Simulation summary

With r²SCAN, we obtain for ScIrBi (F-43m) an absorption of a small sphere in water (400 to 700 nm) of 8.6 μm²/μm³ and an absorption of a small sphere in water (700 to 1350 nm) of 12 μm²/μm³.
Calculations on Cs2S5O16 (P21) with r²SCAN yield a bulk over shear modulus of 2.32, a longitudinal sound speed of 2.69 km/s, a transverse sound speed of 1.41 km/s, a mean sound speed of 1.58 km/s, a Debye temperature of 184 K and a minimum lattice thermal conductivity of 0.47 W/(m K).